Simulation summary

PBE+D3(BJ) run on NbSeTe [P63mc], sheet, 5 layers finished: cleavage energy = 0.6 J m-2